DFT results

Task: estimate the r2SCAN meta-GGA result for rhombohedral Au2N5Ti6 [R-3m].
Answer: energy above competing phases 25 meV/atom

Task: estimate the r2SCAN meta-GGA result for hexagonal B36TmV17 [P6/mmm].
Answer: energy above competing phases 33 meV/atom and states at Fermi level 0.42 per eV per atom

Q: What does r2SCAN meta-GGA give for monoclinic GaMoO4 [C2/m]?
A: The energy above competing phases is 84 meV/atom.

Q: What does r2SCAN+rVV10 give for triclinic AsGa2InS4Zn [P1]?
A: The energy above competing phases is 31 meV/atom.

Task: estimate the r2SCAN+rVV10 result for CaY2HfSe6 [C2/m].
Answer: energy above competing phases 37 meV/atom

Task: estimate the r2SCAN meta-GGA result for NiZn2 [Pnma].
Answer: energy above competing phases 35 meV/atom and states at Fermi level 0.44 per eV per atom

Task: estimate the r2SCAN meta-GGA result for tetragonal BaGeMg [P4/nmm].
Answer: energy above competing phases -102 meV/atom and states at Fermi level 0.08 per eV per atom

Task: estimate the r2SCAN meta-GGA result for triclinic Al4B4BaO14Pb [P-1].
Answer: energy above competing phases 63 meV/atom

Task: estimate the r2SCAN meta-GGA result for tetragonal Mg2O4Pb [P4_122] (remark: with spin-orbit coupling).
Answer: energy above competing phases 34 meV/atom

Task: estimate the r2SCAN meta-GGA result for monoclinic H4HgRb2 [P2_1/m].
Answer: energy above competing phases 27 meV/atom

Q: What does r2SCAN meta-GGA give for triclinic F7GaZn2 [P-1]?
A: The energy above competing phases is 21 meV/atom.

Q: What does r2SCAN meta-GGA give for cubic Mn3N4Sc [Pm-3m]?
A: The energy above competing phases is 43 meV/atom and the states at Fermi level is 0.24 per eV per atom.

Task: estimate the r2SCAN+rVV10 result for orthorhombic CdGe11Se12 [Pmc2_1].
Answer: energy above competing phases 24 meV/atom

Q: What does r2SCAN meta-GGA give for Hf5Au10Zn3In2 [I4/mmm] (remark: with spin-orbit coupling)?
A: The energy above competing phases is 38 meV/atom.

Task: estimate the r2SCAN meta-GGA result for monoclinic Hf3MnN5Sc [Cm].
Answer: energy above competing phases 10 meV/atom and states at Fermi level 0.20 per eV per atom

Task: estimate the r2SCAN meta-GGA result for Pd2W2Mo3N3 [P3m1] (remark: with spin-orbit coupling).
Answer: energy above competing phases 66 meV/atom